crystal	symmetry	method	result
C$_{7}$H$_{14}$N$_{4}$O$_{3}$	#2	r2SCAN with spin–orbit coupling	r2SCAN+SOC band gap 3.48 eV
BiCuNpO$_{6}$	#9	r2SCAN+U	modulus of the Cu atomic spin moment with SO coupling 0.66 μ_B
Mg3Ni8Sn	R3m	r2SCAN	shortest Ni–Ni bond length 2.39 Å; Mg–Ni nearest-neighbor distance 2.77 Å; Ni–Sn nearest-neighbor distance 2.80 Å
olivine ferric phosphate	-	r2SCAN+U	P–O nearest-neighbor distance 1.52 Å; Fe–O nearest-neighbor distance 1.90 Å
Fr$_{2}$CuScCl$_{6}$	#225	r2SCAN+rVV10	computed E$_{gap}$ 2.08 eV
LaCuSb	#187	r2SCAN	absorption cross section per unit volume of a small sphere in water from 400 to 700 nm 13 μm²/μm³; absorption cross section per unit volume of a small sphere in water from 700 to 1350 nm 2.9 μm²/μm³
C10H21NO7	P21	r2SCAN+rVV10	H–O nearest-neighbor distance 0.98 Å; H–N nearest-neighbor distance 1.01 Å; C–H nearest-neighbor distance 1.09 Å; C–O nearest-neighbor distance 1.24 Å
Na$_{2}$Co$_{2}$(C$_{2}$O$_{4}$)$_{3}$·2H$_{2}$O	#14	r2SCAN+U+rVV10	conduction-band effective mass at 7° from the c axis 17 m₀; m$_{e}$*[010] 20 m₀; m$_{e}$* at 7° from the (100) plane normal 21 m₀
Y$_{5}$Bi$_{4}$Sb	#71	r2SCAN+rVV10	modulus of elasticity in shear 37.9 GPa; Young's modulus (Y) 94.3 GPa; Poisson's ratio ν 0.24; density 7.56 g cm⁻³; K 61.5 GPa; elastic anisotropy (universal index) 1.1
C$_{10}$H$_{9}$BrN$_{4}$OS	#2	r2SCAN+rVV10	density-of-states mass of conduction electrons 7.4 m₀; effective density of states for electrons at room temperature 5e+20 cm⁻³; CB1–CB2 separation 0.09 eV; hole effective mass 14 m₀; hole density-of-states effective mass 9.8 m₀; 300 K effective density of valence-band states N$_{V}$ 7.6e+20 cm⁻³
LaSn4	Imma	r2SCAN	stiffness coefficient c$_{11}$ 85.9 GPa; stiffness coefficient c$_{12}$ 39.1 GPa; stiffness coefficient c$_{13}$ 55.8 GPa; stiffness coefficient c$_{22}$ 94.2 GPa; stiffness coefficient c$_{23}$ 32.9 GPa; stiffness coefficient c$_{33}$ 66.6 GPa
ScAl	#55	r2SCAN	reflectance at 450 nm 55 %; reflectance at 550 nm 55 %; reflectance at 633 nm 56 %; reflectance at 650 nm 56 %
C12H10CdN6O3	P-1	r2SCAN with spin–orbit coupling	valence-band spin splitting 0.00 meV; coefficient α of the SOC-induced valence-band spin splitting 0.00 eV Å; conduction band spin-splitting energy 0.00 meV; conduction band spin splitting parameter α$_{c}$ 0.00 eV Å
Cd1 Ni4 Tm1	F-43m, #216	r2SCAN	reflectance at 450 nm 46 %; reflectance at 550 nm 62 %; reflectance at 633 nm 68 %; reflectance at 650 nm 69 %
CaCrOTe$_{2}$	#12	r2SCAN	relative change in magnetic moment per unit volumetric strain, (dM/M)/(dV/V) 0.77; K 56.5 GPa
NaCdSe	P-1	r2SCAN+rVV10	average net Bader charge per Na atom 0.84 e; average net Bader charge per Cd atom 0.33 e; average net Bader charge per Se atom -1.17 e